Within HSE06 on r²SCAN geometries, an O atom (bonded to 2 Ga and 1 Zn; 3.69 Å from the defect) at interstitial H (charge -1; as a hydroxyl; nearest metals Ga at 2.5 Å, In at 2.7 Å, Zn at 3.0 Å, In at 3.4 Å and In at 3.5 Å) in a-InGaZnO4 (cooling rate 270 K/ps) (remark: such values missed their lab check; a learned potential made the glass; it may ionize in a larger cell; metals trap two of the electrons, and in HSE06 such forms are almost never as stable as charge +1) is found to have a ¹⁷O quadrupole coupling C_Q (eQV_zz/h) of 4.72 MHz.